Q: What does r2SCAN shifted to the HSE06 gap give for Na2TlInF6 (space group R3)?
A: The absorption threshold for vertical transitions at α = 1 μm⁻¹ is 5.52 eV, the calculated E_onset − Eg is 0.28 eV, the absorption threshold for vertical transitions at α = 10 μm⁻¹ is 5.88 eV, the coefficient of direct absorption for 589 nm light is 0.00 per μm and the ideal solar cell efficiency for a 0.5 μm thick absorber with direct absorption only is 0.0 %.

Q: What does r2SCAN+rVV10 shifted to the HSE06 gap give for K2GaAlSe4 (space group I-4)?
A: The absorption threshold for vertical transitions at α = 1 μm⁻¹ is 3.37 eV, the calculated E_onset − Eg is 0.14 eV, the absorption threshold for vertical transitions at α = 10 μm⁻¹ is 4.04 eV, the coefficient of direct absorption for 589 nm light is 0.00 per μm and the ideal solar cell efficiency for a 0.5 μm thick absorber with direct absorption only is 1.9 %.

Task: estimate the r2SCAN+rVV10 shifted to the HSE06 gap result for NaRaPS4 (space group P21/m).
Answer: absorption threshold for vertical transitions at α = 1 μm⁻¹ 4.04 eV, calculated E_onset − Eg 0.58 eV, absorption threshold for vertical transitions at α = 10 μm⁻¹ 4.73 eV, coefficient of direct absorption for 589 nm light 0.00 per μm and ideal solar cell efficiency for a 0.5 μm thick absorber with direct absorption only 0.2 %

Task: estimate the r2SCAN+rVV10 shifted to the HSE06 gap result for Tl4ScBr7 (space group C2/m).
Answer: absorption threshold for vertical transitions at α = 1 μm⁻¹ 3.32 eV, calculated E_onset − Eg 0.24 eV, absorption threshold for vertical transitions at α = 10 μm⁻¹ 4.14 eV, coefficient of direct absorption for 589 nm light 0.00 per μm and ideal solar cell efficiency for a 0.5 μm thick absorber with direct absorption only 1.8 %

Task: estimate the r2SCAN shifted to the HSE06 gap result for CaGeSeO6 (space group P-31c).
Answer: absorption threshold for vertical transitions at α = 1 μm⁻¹ 5.29 eV, calculated E_onset − Eg 0.29 eV, absorption threshold for vertical transitions at α = 10 μm⁻¹ 5.71 eV, coefficient of direct absorption for 589 nm light 0.00 per μm and ideal solar cell efficiency for a 0.5 μm thick absorber with direct absorption only 0.0 %

Q: What does r2SCAN+rVV10 shifted to the HSE06 gap give for GdYH2I4 (space group P-6m2)?
A: The absorption threshold for vertical transitions at α = 1 μm⁻¹ is 4.14 eV, the calculated E_onset − Eg is 0.48 eV, the absorption threshold for vertical transitions at α = 10 μm⁻¹ is 4.70 eV, the coefficient of direct absorption for 589 nm light is 0.00 per μm and the ideal solar cell efficiency for a 0.5 μm thick absorber with direct absorption only is 0.0 %.

Q: What does r2SCAN shifted to the HSE06 gap give for Ca2(SO4)2·H2O (space group C2)?
A: The absorption threshold for vertical transitions at α = 1 μm⁻¹ is 8.57 eV, the calculated E_onset − Eg is 0.71 eV, the absorption threshold for vertical transitions at α = 10 μm⁻¹ is 9.11 eV, the coefficient of direct absorption for 589 nm light is 0.00 per μm and the ideal solar cell efficiency for a 0.5 μm thick absorber with direct absorption only is 0.0 %.

Q: What does r2SCAN+rVV10 shifted to the HSE06 gap give for C8H10N6O2 (space group P21/c)?
A: The absorption threshold for vertical transitions at α = 1 μm⁻¹ is 3.69 eV, the calculated E_onset − Eg is 0.02 eV, the absorption threshold for vertical transitions at α = 10 μm⁻¹ is 4.84 eV, the coefficient of direct absorption for 589 nm light is 0.00 per μm and the ideal solar cell efficiency for a 0.5 μm thick absorber with direct absorption only is 0.5 %.

Q: What does r2SCAN shifted to the HSE06 gap + SOC give for Cs2CaAt2Cl2 (space group I4/mmm)?
A: The absorption threshold for vertical transitions at α = 1 μm⁻¹ is 3.91 eV, the calculated E_onset − Eg is 0.11 eV, the absorption threshold for vertical transitions at α = 10 μm⁻¹ is 4.45 eV, the coefficient of direct absorption for 589 nm light is 0.00 per μm and the ideal solar cell efficiency for a 0.5 μm thick absorber with direct absorption only is 0.1 %.

Task: estimate the r2SCAN shifted to the HSE06 gap result for Cs3Sr2PaO6 (space group C2/m).
Answer: absorption threshold for vertical transitions at α = 1 μm⁻¹ 4.66 eV, calculated E_onset − Eg 0.40 eV, absorption threshold for vertical transitions at α = 10 μm⁻¹ 5.63 eV, coefficient of direct absorption for 589 nm light 0.00 per μm and ideal solar cell efficiency for a 0.5 μm thick absorber with direct absorption only 0.0 %

Q: What does r2SCAN shifted to the HSE06 gap give for RbK3Cd2H8 (space group P-3m1)?
A: The absorption threshold for vertical transitions at α = 1 μm⁻¹ is 4.15 eV, the calculated E_onset − Eg is 0.01 eV, the absorption threshold for vertical transitions at α = 10 μm⁻¹ is 4.86 eV, the coefficient of direct absorption for 589 nm light is 0.00 per μm and the ideal solar cell efficiency for a 0.5 μm thick absorber with direct absorption only is 0.0 %.

Task: estimate the r2SCAN shifted to the HSE06 gap result for CuOsF7 (space group Imma).
Answer: absorption threshold for vertical transitions at α = 1 μm⁻¹ 3.38 eV, calculated E_onset − Eg 0.03 eV, absorption threshold for vertical transitions at α = 10 μm⁻¹ 3.52 eV, coefficient of direct absorption for 589 nm light 0.00 per μm and ideal solar cell efficiency for a 0.5 μm thick absorber with direct absorption only 1.8 %

Q: What does r2SCAN shifted to the HSE06 gap give for TlBiCr2O8 (space group P-3)?
A: The absorption threshold for vertical transitions at α = 1 μm⁻¹ is 3.26 eV, the calculated E_onset − Eg is 0.20 eV, the absorption threshold for vertical transitions at α = 10 μm⁻¹ is 3.35 eV, the coefficient of direct absorption for 589 nm light is 0.00 per μm and the ideal solar cell efficiency for a 0.5 μm thick absorber with direct absorption only is 2.3 %.

Task: estimate the r2SCAN+U shifted to the HSE06 gap result for Y2CoCrO6 (space group P21/c).
Answer: absorption threshold for vertical transitions at α = 1 μm⁻¹ 3.53 eV, calculated E_onset − Eg 0.27 eV, absorption threshold for vertical transitions at α = 10 μm⁻¹ 3.73 eV, coefficient of direct absorption for 589 nm light 0.00 per μm and ideal solar cell efficiency for a 0.5 μm thick absorber with direct absorption only 1.2 %

Q: What does r2SCAN shifted to the HSE06 gap give for Zn3InAlO6 (space group R3m)?
A: The absorption threshold for vertical transitions at α = 1 μm⁻¹ is 3.15 eV, the calculated E_onset − Eg is 0.04 eV, the absorption threshold for vertical transitions at α = 10 μm⁻¹ is 4.69 eV, the coefficient of direct absorption for 589 nm light is 0.00 per μm and the ideal solar cell efficiency for a 0.5 μm thick absorber with direct absorption only is 2.9 %.

Q: What does r2SCAN+rVV10 shifted to the HSE06 gap give for C28H24Co2N6O12 (space group P-1)?
A: The absorption threshold for vertical transitions at α = 1 μm⁻¹ is 3.71 eV, the calculated E_onset − Eg is 0.11 eV, the absorption threshold for vertical transitions at α = 10 μm⁻¹ is 4.70 eV, the coefficient of direct absorption for 589 nm light is 0.00 per μm and the ideal solar cell efficiency for a 0.5 μm thick absorber with direct absorption only is 0.5 %.

Task: estimate the r2SCAN shifted to the HSE06 gap result for Zn3ScGaO6 (space group R3m).
Answer: absorption threshold for vertical transitions at α = 1 μm⁻¹ 3.43 eV, calculated E_onset − Eg 0.03 eV, absorption threshold for vertical transitions at α = 10 μm⁻¹ 4.91 eV, coefficient of direct absorption for 589 nm light 0.00 per μm and ideal solar cell efficiency for a 0.5 μm thick absorber with direct absorption only 1.5 %

Q: What does r2SCAN+rVV10 shifted to the HSE06 gap give for C7H11ClN2O2S (space group P-1)?
A: The absorption threshold for vertical transitions at α = 1 μm⁻¹ is 4.34 eV, the calculated E_onset − Eg is 0.03 eV, the absorption threshold for vertical transitions at α = 10 μm⁻¹ is 4.39 eV, the coefficient of direct absorption for 589 nm light is 0.00 per μm and the ideal solar cell efficiency for a 0.5 μm thick absorber with direct absorption only is 0.0 %.

Q: What does r2SCAN+rVV10 shifted to the HSE06 gap give for GeOSe (space group P21/c)?
A: The absorption threshold for vertical transitions at α = 1 μm⁻¹ is 3.30 eV, the calculated E_onset − Eg is 0.32 eV, the absorption threshold for vertical transitions at α = 10 μm⁻¹ is 3.85 eV, the coefficient of direct absorption for 589 nm light is 0.00 per μm and the ideal solar cell efficiency for a 0.5 μm thick absorber with direct absorption only is 2.5 %.

Task: estimate the r2SCAN+U+rVV10 shifted to the HSE06 gap result for NaAgCoBr4 (space group I-4).
Answer: absorption threshold for vertical transitions at α = 1 μm⁻¹ 3.68 eV, calculated E_onset − Eg 0.10 eV, absorption threshold for vertical transitions at α = 10 μm⁻¹ 4.38 eV, coefficient of direct absorption for 589 nm light 0.00 per μm and ideal solar cell efficiency for a 0.5 μm thick absorber with direct absorption only 0.6 %

Task: estimate the r2SCAN+rVV10 shifted to the HSE06 gap result for C18H16O3 (space group P-1).
Answer: absorption threshold for vertical transitions at α = 1 μm⁻¹ 4.21 eV, calculated E_onset − Eg 0.01 eV, absorption threshold for vertical transitions at α = 10 μm⁻¹ 4.24 eV, coefficient of direct absorption for 589 nm light 0.00 per μm and ideal solar cell efficiency for a 0.5 μm thick absorber with direct absorption only 0.0 %

Task: estimate the r2SCAN+rVV10 shifted to the HSE06 gap result for Sn(OH)Br (space group C2/m).
Answer: absorption threshold for vertical transitions at α = 1 μm⁻¹ 2.86 eV, calculated E_onset − Eg 0.05 eV, absorption threshold for vertical transitions at α = 10 μm⁻¹ 3.42 eV, coefficient of direct absorption for 589 nm light 0.00 per μm and ideal solar cell efficiency for a 0.5 μm thick absorber with direct absorption only 6.1 %

Q: What does r2SCAN shifted to the HSE06 gap give for Ba2CaMgAl2F14 (space group C2/c)?
A: The absorption threshold for vertical transitions at α = 1 μm⁻¹ is 9.96 eV, the calculated E_onset − Eg is 0.20 eV, the absorption threshold for vertical transitions at α = 10 μm⁻¹ is 10.81 eV, the coefficient of direct absorption for 589 nm light is 0.00 per μm and the ideal solar cell efficiency for a 0.5 μm thick absorber with direct absorption only is 0.0 %.

Q: What does r2SCAN shifted to the HSE06 gap give for 2H-copper(I) aluminate (space group P63/mmc)?
A: The absorption threshold for vertical transitions at α = 1 μm⁻¹ is 3.94 eV, the calculated E_onset − Eg is 0.44 eV, the absorption threshold for vertical transitions at α = 10 μm⁻¹ is 3.97 eV, the coefficient of direct absorption for 589 nm light is 0.00 per μm and the ideal solar cell efficiency for a 0.5 μm thick absorber with direct absorption only is 0.0 %.

Q: What does r2SCAN+rVV10 shifted to the HSE06 gap give for SrGaAlSe4 (space group P4/nbm)?
A: The absorption threshold for vertical transitions at α = 1 μm⁻¹ is 3.15 eV, the calculated E_onset − Eg is 0.39 eV, the absorption threshold for vertical transitions at α = 10 μm⁻¹ is 3.72 eV, the coefficient of direct absorption for 589 nm light is 0.00 per μm and the ideal solar cell efficiency for a 0.5 μm thick absorber with direct absorption only is 2.6 %.

Task: estimate the r2SCAN+rVV10 shifted to the HSE06 gap result for PtGeO4 (space group C2/m).
Answer: absorption threshold for vertical transitions at α = 1 μm⁻¹ 4.18 eV, calculated E_onset − Eg 0.64 eV, absorption threshold for vertical transitions at α = 10 μm⁻¹ 4.40 eV, coefficient of direct absorption for 589 nm light 0.00 per μm and ideal solar cell efficiency for a 0.5 μm thick absorber with direct absorption only 0.0 %

Task: estimate the r2SCAN+rVV10 shifted to the HSE06 gap result for C6H9N5Pd (space group P-1).
Answer: absorption threshold for vertical transitions at α = 1 μm⁻¹ 5.22 eV, calculated E_onset − Eg 0.57 eV, absorption threshold for vertical transitions at α = 10 μm⁻¹ 5.63 eV, coefficient of direct absorption for 589 nm light 0.00 per μm and ideal solar cell efficiency for a 0.5 μm thick absorber with direct absorption only 0.0 %

Task: estimate the r2SCAN+rVV10 shifted to the HSE06 gap result for RbKPuCl6 (space group P-31c).
Answer: absorption threshold for vertical transitions at α = 1 μm⁻¹ 3.67 eV, calculated E_onset − Eg 0.79 eV, absorption threshold for vertical transitions at α = 10 μm⁻¹ 4.08 eV, coefficient of direct absorption for 589 nm light 0.00 per μm and ideal solar cell efficiency for a 0.5 μm thick absorber with direct absorption only 1.6 %

Task: estimate the r2SCAN+rVV10 shifted to the HSE06 gap result for LiBaSbCl6 (space group P312).
Answer: absorption threshold for vertical transitions at α = 1 μm⁻¹ 4.18 eV, calculated E_onset − Eg 0.05 eV, absorption threshold for vertical transitions at α = 10 μm⁻¹ 4.34 eV, coefficient of direct absorption for 589 nm light 0.00 per μm and ideal solar cell efficiency for a 0.5 μm thick absorber with direct absorption only 0.0 %

Q: What does r2SCAN shifted to the HSE06 gap give for orthorhombic zinc silicon nitride?
A: The absorption threshold for vertical transitions at α = 1 μm⁻¹ is 5.25 eV, the calculated E_onset − Eg is 0.39 eV, the absorption threshold for vertical transitions at α = 10 μm⁻¹ is 6.06 eV, the coefficient of direct absorption for 589 nm light is 0.00 per μm and the ideal solar cell efficiency for a 0.5 μm thick absorber with direct absorption only is 0.0 %.

Task: estimate the r2SCAN+rVV10 shifted to the HSE06 gap result for K3PrTb2Se6 (space group C2/m) (remark: 4f levels left out).
Answer: absorption threshold for vertical transitions at α = 1 μm⁻¹ 3.34 eV, calculated E_onset − Eg 0.68 eV, absorption threshold for vertical transitions at α = 10 μm⁻¹ 3.48 eV, coefficient of direct absorption for 589 nm light 0.00 per μm and ideal solar cell efficiency for a 0.5 μm thick absorber with direct absorption only 1.6 %

Q: What does r2SCAN+rVV10 shifted to the HSE06 gap give for vanadium dioxide fluoride (VO2F) (space group Pbcm)?
A: The absorption threshold for vertical transitions at α = 1 μm⁻¹ is 4.53 eV, the calculated E_onset − Eg is 0.15 eV, the absorption threshold for vertical transitions at α = 10 μm⁻¹ is 4.85 eV, the coefficient of direct absorption for 589 nm light is 0.00 per μm and the ideal solar cell efficiency for a 0.5 μm thick absorber with direct absorption only is 0.0 %.